compound  symmetry  system  method  remark  ²⁷Al isotropic hyperfine coupling constant [MHz]  ²⁷Al anisotropic hyperfine constant b (A∥ = a + 2b) [MHz]
wurtzite AlN  P63mc  vanadium (V, which isn't a vacancy) on Al's site, charge +1, spin 1/2, about Cs symmetry, nucleus: Al with 4 N at 1.87 to 1.92 Å, 3.14 Å from the atom with the most spin, mean of 2 alike  HSE  sensitive to the k-mesh; the isotropic part lacks core polarization  10.9  1.16
theta-Al<sub>2</sub>O<sub>3</sub>  C2/m  fluorine–fluorine complex (F<sub>O</sub>–F<sub>O</sub>), charge +1, spin 1/2, on the O site with 3 Al at a mean 1.83 Å and the O site with 3 Al at a mean 1.79 Å, about C1 symmetry, nucleus: Al with 2 O at 1.76 to 1.77 Å and 2 F at 1.85 to 1.90 Å, with the most spin  r2SCAN on HSE06 geometries  this charge is never the stable one; the isotropic part lacks core polarization  748  30.0